Q: What does HISS give for AlCoRhNi (space group Pmmm, No. 47) (remark: doubtful: it relaxed to a cell whose proportions differ from the given one's by over 8%)?
A: The mean atomic volume is 12.8 Å³ per atom.

Q: What does DFT-PBEsol give for PdAgO2 (space group Pmmm) (+2% biaxial strain in the (001) plane, other dimensions held) (remark: without LO-TO splitting)?
A: The highest phonon wavenumber at q = 0 (without LO–TO splitting) is 525 cm^-1.

Task: estimate the DFT-r2SCAN result for BaScZn₂Ge₂ (space group P3̄m1, No. 164).
Answer: density 5.743 g cm⁻³, avg. NN distance rNN 2.721 angstrom, unit cell dimension a 4.303 angstrom, unit-cell parameter c 8.263 angstrom and ⟨d⟩ from the Sc site to its 12 NNs 2.948 angstrom

Q: What does B1WC give for CaAl₂O₄ (space group P2₁/m, No. 11) ([100] axis strained uniaxially by +1.2%)?
A: The computed band gap Eg is 6.64 eV.